Calculated properties

Compound, Space group, Case, Method, Remark, Result
diamond cubic Si, Fd-3m, "interstitial N next to interstitial O, in its lowest form at each charge", r2SCAN, -, "lowest principal value of the force dipole tensor at defect charge q = -1, Fermi level at the top of the valence band (positive when it dilates the crystal) -3.1 eV; intermediate principal double-force moment of the defect (elastic dipole, positive = expansive), charge -1, Fermi level at the top of the valence band 3.8 eV; maximum principal elastic dipole, charge -1, EF − E_VBM = 0 (positive for expansion) 20.4 eV"
AlAs, -, "aluminum antisite on the arsenic site, ground-state structure at each charge state q", r2SCAN, not checked against measurements, "P_min (q = 0), lowest principal value of the elastic dipole tensor Pij (P > 0 for expansion) 3.0 eV; median of the three elastic dipole tensor eigenvalues for the defect with charge 0 (positive when the crystal tends to expand) 3.0 eV; maximum eigenvalue of the elastic dipole tensor Pij for q = 0 (positive = expansive) 7.7 eV"
GaP, -, "defect pair of a gallium monovacancy and germanium at the gallium position, at the lowest point of the migration energy curve", PBEsol, not checked against measurements, "lowest principal value of the force dipole tensor at defect charge q = -2, Fermi level at the top of the valence band (positive when it dilates the crystal) -9.5 eV; intermediate principal double-force moment of the defect (elastic dipole, positive = expansive), charge -2, Fermi level at the top of the valence band -9.1 eV; maximum principal elastic dipole, charge -2, EF − E_VBM = 0 (positive for expansion) -8.8 eV"
AlN, -, "defect pair of zinc at the aluminum position and oxygen at the nitrogen position, ground-state structure at each charge state q", DD-r²SCAN, not checked against measurements, "P_min (q = 0), lowest principal value of the elastic dipole tensor Pij (P > 0 for expansion) 3.1 eV; median of the three elastic dipole tensor eigenvalues for the defect with charge 0 (positive when the crystal tends to expand) 3.3 eV; maximum eigenvalue of the elastic dipole tensor Pij for q = 0 (positive = expansive) 4.2 eV"
4H-SiC, P63mc, "O on C's site next to a vacancy of Si, in its lowest form at each charge", DD-r²SCAN, not checked against measurements, "P_min (q = 0), lowest principal value of the elastic dipole tensor Pij (P > 0 for expansion) -5.5 eV; median of the three elastic dipole tensor eigenvalues for the defect with charge 0 (positive when the crystal tends to expand) -4.0 eV; maximum eigenvalue of the elastic dipole tensor Pij for q = 0 (positive = expansive) 5.7 eV"
α-Al₂O₃, -, "defect pair of an aluminum monovacancy and fluorine at the oxygen position, ground-state structure at each charge state q", HSE06, the supercell may bias an open shell's anisotropy; not checked against measurements, "lowest principal value of the force dipole tensor at defect charge q = -1, Fermi level at the top of the valence band (positive when it dilates the crystal) 3.0 eV; intermediate principal double-force moment of the defect (elastic dipole, positive = expansive), charge -1, Fermi level at the top of the valence band 7.6 eV; maximum principal elastic dipole, charge -1, EF − E_VBM = 0 (positive for expansion) 8.6 eV"
cubic diamond (C), -, "defect pair of a substitutional silicon dopant and a substitutional boron dopant, ground-state structure at each charge state q", HSE06, -, "P_min (q = 0), lowest principal value of the elastic dipole tensor Pij (P > 0 for expansion) 22.7 eV; median of the three elastic dipole tensor eigenvalues for the defect with charge 0 (positive when the crystal tends to expand) 33.8 eV; maximum eigenvalue of the elastic dipole tensor Pij for q = 0 (positive = expansive) 33.8 eV"
diamond-cubic Ge, Fd-3m, "B on Ge's site next to interstitial O, in its lowest form at each charge", r2SCAN, -, "lowest principal value of the force dipole tensor at defect charge q = -1, Fermi level at the top of the valence band (positive when it dilates the crystal) -6.2 eV; intermediate principal double-force moment of the defect (elastic dipole, positive = expansive), charge -1, Fermi level at the top of the valence band -6.0 eV; maximum principal elastic dipole, charge -1, EF − E_VBM = 0 (positive for expansion) 6.5 eV"
beta-Si₃N₄, "P6₃/m, hexagonal", "silicon monovacancy, ground-state structure at each charge state q", DD-r²SCAN, not checked against measurements, "lowest principal value of the force dipole tensor at defect charge q = -2, Fermi level at the top of the valence band (positive when it dilates the crystal) -10.7 eV; intermediate principal double-force moment of the defect (elastic dipole, positive = expansive), charge -2, Fermi level at the top of the valence band 0.7 eV; maximum principal elastic dipole, charge -2, EF − E_VBM = 0 (positive for expansion) 4.8 eV"
MgO, -, "defect pair of a magnesium monovacancy and fluorine at the oxygen position, ground-state structure at each charge state q", r2SCAN, not checked against measurements, "lowest principal value of the force dipole tensor at defect charge q = -1, Fermi level at the top of the valence band (positive when it dilates the crystal) 0.9 eV; intermediate principal double-force moment of the defect (elastic dipole, positive = expansive), charge -1, Fermi level at the top of the valence band 3.1 eV; maximum principal elastic dipole, charge -1, EF − E_VBM = 0 (positive for expansion) 3.1 eV"
zinc-blende Si₀.₅Ge₀.₅, "F4̄3m, cubic", "defect pair of hydrogen at an interstitial site and phosphorus at the germanium position, chemically ordered alloy, most stable configuration at every charge state", r2SCAN, not checked against measurements, "P_min (q = 0), lowest principal value of the elastic dipole tensor Pij (P > 0 for expansion) -1.5 eV; median of the three elastic dipole tensor eigenvalues for the defect with charge 0 (positive when the crystal tends to expand) -1.5 eV; maximum eigenvalue of the elastic dipole tensor Pij for q = 0 (positive = expansive) 3.0 eV"
InGaZnO₄, "P2/m, monoclinic", "defect pair of an oxygen monovacancy and lithium at the zinc position, ordered-cation model, ground-state structure for each q", DD-r²SCAN, not checked against measurements, "lowest principal value of the force dipole tensor at defect charge q = +1, Fermi level at the top of the valence band (positive when it dilates the crystal) -3.7 eV; intermediate principal double-force moment of the defect (elastic dipole, positive = expansive), charge +1, Fermi level at the top of the valence band -0.7 eV; maximum principal elastic dipole, charge +1, EF − E_VBM = 0 (positive for expansion) 1.0 eV"
Si₂N₂O, "Cmc2₁, orthorhombic", "zinc at the silicon position, ground-state structure at each charge state q", r2SCAN, the supercell may bias an open shell's anisotropy; not checked against measurements, "P_min (q = 0), lowest principal value of the elastic dipole tensor Pij (P > 0 for expansion) 2.6 eV; median of the three elastic dipole tensor eigenvalues for the defect with charge 0 (positive when the crystal tends to expand) 8.7 eV; maximum eigenvalue of the elastic dipole tensor Pij for q = 0 (positive = expansive) 9.9 eV"
C54 TiSi2, Fddd, Mg on Ti's site, PBEsol, not checked against measurements, "lowest principal value of the force dipole tensor (positive when it dilates the crystal) 2.6 eV; middle principal value of the elastic dipole tensor Pij (positive = expands the crystal) 4.5 eV; P1 (elastic dipole principal values ordered P1 ≥ P2 ≥ P3, positive for dilatation of the crystal) 9.1 eV"
HfZrO4, Pc, "Ti on Hf's site, an ordered alloy, in its lowest form at each charge", r2SCAN, the supercell may bias an open shell's anisotropy; not checked against measurements, "lowest principal value of the force dipole tensor at defect charge q = -2, Fermi level at the top of the valence band (positive when it dilates the crystal) -0.8 eV; intermediate principal double-force moment of the defect (elastic dipole, positive = expansive), charge -2, Fermi level at the top of the valence band 6.4 eV; maximum principal elastic dipole, charge -2, EF − E_VBM = 0 (positive for expansion) 8.0 eV"
ZnO, -, "nitrogen at an interstitial site, ground-state structure at each charge state q", r2SCAN, not checked against measurements, "lowest principal value of the force dipole tensor at defect charge q = +1, Fermi level at the top of the valence band (positive when it dilates the crystal) 12.6 eV; intermediate principal double-force moment of the defect (elastic dipole, positive = expansive), charge +1, Fermi level at the top of the valence band 13.0 eV; maximum principal elastic dipole, charge +1, EF − E_VBM = 0 (positive for expansion) 15.7 eV"
ferroelectric orthorhombic HfO₂, -, "defect pair of silicon at the hafnium position and nitrogen at the oxygen position, ground-state structure at each charge state q", r2SCAN, not checked against measurements, "lowest principal value of the force dipole tensor at defect charge q = +1, Fermi level at the top of the valence band (positive when it dilates the crystal) -6.4 eV; intermediate principal double-force moment of the defect (elastic dipole, positive = expansive), charge +1, Fermi level at the top of the valence band 1.7 eV; maximum principal elastic dipole, charge +1, EF − E_VBM = 0 (positive for expansion) 12.7 eV"
InP, -, "oxygen at an interstitial site, ground-state structure at each charge state q", DD-r²SCAN, -, "P_min (q = 0), lowest principal value of the elastic dipole tensor Pij (P > 0 for expansion) 3.0 eV; median of the three elastic dipole tensor eigenvalues for the defect with charge 0 (positive when the crystal tends to expand) 3.2 eV; maximum eigenvalue of the elastic dipole tensor Pij for q = 0 (positive = expansive) 12.1 eV"
β-Ga₂O₃, -, "defect pair of hydrogen at an interstitial site and nitrogen at the oxygen position, ground-state structure at each charge state q", DD-r²SCAN, not checked against measurements, "P_min (q = 0), lowest principal value of the elastic dipole tensor Pij (P > 0 for expansion) 2.2 eV; median of the three elastic dipole tensor eigenvalues for the defect with charge 0 (positive when the crystal tends to expand) 4.3 eV; maximum eigenvalue of the elastic dipole tensor Pij for q = 0 (positive = expansive) 5.5 eV"
Nb, Im-3m, "interstitial F, in the lowest form on its migration path", PBEsol, this method missed its lab check, "lowest principal value of the force dipole tensor (positive when it dilates the crystal) 10.1 eV; middle principal value of the elastic dipole tensor Pij (positive = expands the crystal) 10.1 eV; P1 (elastic dipole principal values ordered P1 ≥ P2 ≥ P3, positive for dilatation of the crystal) 17.0 eV"
bixbyite In₂O₃, "Ia3̄, cubic", "nitrogen at the oxygen position, ground-state structure at each charge state q", HSE06, not checked against measurements, "lowest principal value of the force dipole tensor at defect charge q = -1, Fermi level at the top of the valence band (positive when it dilates the crystal) 3.4 eV; intermediate principal double-force moment of the defect (elastic dipole, positive = expansive), charge -1, Fermi level at the top of the valence band 3.6 eV; maximum principal elastic dipole, charge -1, EF − E_VBM = 0 (positive for expansion) 4.0 eV"
rhombohedral LaAlO₃, -, "boron at an interstitial site, at the lowest point of the migration energy curve", PBEsol, "rough, as the host's stress is far from linear; a rival form or path lies close; depends on the cell's size; not checked against measurements", "lowest principal value of the force dipole tensor at defect charge q = +3, Fermi level at the top of the valence band (positive when it dilates the crystal) 5.4 eV; intermediate principal double-force moment of the defect (elastic dipole, positive = expansive), charge +3, Fermi level at the top of the valence band 13.6 eV; maximum principal elastic dipole, charge +3, EF − E_VBM = 0 (positive for expansion) 37.1 eV"
rutile GeO₂, "P4₂/mnm, tetragonal", "defect pair of a germanium monovacancy and silicon at the germanium position, ground-state structure at each charge state q", r2SCAN, the supercell may bias an open shell's anisotropy; not checked against measurements, "lowest principal value of the force dipole tensor at defect charge q = -3, Fermi level at the top of the valence band (positive when it dilates the crystal) -4.2 eV; intermediate principal double-force moment of the defect (elastic dipole, positive = expansive), charge -3, Fermi level at the top of the valence band 5.3 eV; maximum principal elastic dipole, charge -3, EF − E_VBM = 0 (positive for expansion) 9.1 eV"
cubic Y₂O₃, "Ia3̄, cubic", "defect pair of an oxygen monovacancy and fluorine at the oxygen position, at the lowest point of the migration energy curve", PBEsol, a rival form or path lies close; not checked against measurements, "lowest principal value of the force dipole tensor at defect charge q = +1, Fermi level at the top of the valence band (positive when it dilates the crystal) 1.4 eV; intermediate principal double-force moment of the defect (elastic dipole, positive = expansive), charge +1, Fermi level at the top of the valence band 3.0 eV; maximum principal elastic dipole, charge +1, EF − E_VBM = 0 (positive for expansion) 3.2 eV"
Al, -, "defect pair of a single vacancy and a substitutional vanadium dopant, at the lowest point of the migration energy curve", RPBE, the same calculation in PBEsol missed its lab check, "lowest principal value of the force dipole tensor (positive when it dilates the crystal) -5.9 eV; middle principal value of the elastic dipole tensor Pij (positive = expands the crystal) -5.3 eV; P1 (elastic dipole principal values ordered P1 ≥ P2 ≥ P3, positive for dilatation of the crystal) -5.3 eV"
α-quartz SiO₂, -, "boron at an interstitial site, ground-state structure at each charge state q", DD-r²SCAN, a doubtful state; not checked against measurements, "lowest principal value of the force dipole tensor at defect charge q = +3, Fermi level at the top of the valence band (positive when it dilates the crystal) -2.8 eV; intermediate principal double-force moment of the defect (elastic dipole, positive = expansive), charge +3, Fermi level at the top of the valence band -2.1 eV; maximum principal elastic dipole, charge +3, EF − E_VBM = 0 (positive for expansion) -1.2 eV"
rock-salt ZrN, Fm-3m, "interstitial C, in the lowest form on its migration path", RPBE, not checked against measurements, "lowest principal value of the force dipole tensor (positive when it dilates the crystal) 10.3 eV; middle principal value of the elastic dipole tensor Pij (positive = expands the crystal) 20.8 eV; P1 (elastic dipole principal values ordered P1 ≥ P2 ≥ P3, positive for dilatation of the crystal) 20.8 eV"
alpha-Ti, P63/mmc, "interstitial B, in the lowest form on its migration path", r2SCAN, the same calculation in PBEsol missed its lab check, "lowest principal value of the force dipole tensor (positive when it dilates the crystal) 6.3 eV; middle principal value of the elastic dipole tensor Pij (positive = expands the crystal) 6.3 eV; P1 (elastic dipole principal values ordered P1 ≥ P2 ≥ P3, positive for dilatation of the crystal) 9.8 eV"
monoclinic ZrO₂, "P2₁/c, monoclinic", "defect pair of hydrogen at an interstitial site and hydrogen at an interstitial site, ground-state structure at each charge state q", r2SCAN, not checked against measurements, "P_min (q = 0), lowest principal value of the elastic dipole tensor Pij (P > 0 for expansion) 3.2 eV; median of the three elastic dipole tensor eigenvalues for the defect with charge 0 (positive when the crystal tends to expand) 4.2 eV; maximum eigenvalue of the elastic dipole tensor Pij for q = 0 (positive = expansive) 6.8 eV"
wurtzite GaN, P63mc, "Li on Ga's site next to a vacancy of N, in its lowest form at each charge", r2SCAN, not checked against measurements, "lowest principal value of the force dipole tensor at defect charge q = +1, Fermi level at the top of the valence band (positive when it dilates the crystal) 7.3 eV; intermediate principal double-force moment of the defect (elastic dipole, positive = expansive), charge +1, Fermi level at the top of the valence band 10.7 eV; maximum principal elastic dipole, charge +1, EF − E_VBM = 0 (positive for expansion) 12.1 eV"
Au, Fm-3m, "Mn on Au's site next to a vacancy of Au, in the lowest form on its migration path", PBEsol, a rival form or path lies close; this method missed its lab check, "lowest principal value of the force dipole tensor (positive when it dilates the crystal) -10.2 eV; middle principal value of the elastic dipole tensor Pij (positive = expands the crystal) -10.1 eV; P1 (elastic dipole principal values ordered P1 ≥ P2 ≥ P3, positive for dilatation of the crystal) -10.1 eV"
TiN, -, "defect pair of a titanium monovacancy and tungsten at the titanium position, at the lowest point of the migration energy curve", PBEsol, a rival form or path lies close; not checked against measurements, "lowest principal value of the force dipole tensor (positive when it dilates the crystal) -5.0 eV; middle principal value of the elastic dipole tensor Pij (positive = expands the crystal) -4.8 eV; P1 (elastic dipole principal values ordered P1 ≥ P2 ≥ P3, positive for dilatation of the crystal) -2.9 eV"